DFT results

Formula	Symmetry	Functional	Density [g/cm³]	Energy above competing phases [meV/atom]	Cohesive energy [eV/atom]
AlEu2F7	P2_1/c, no. 14	PBE	4.78	25	5.19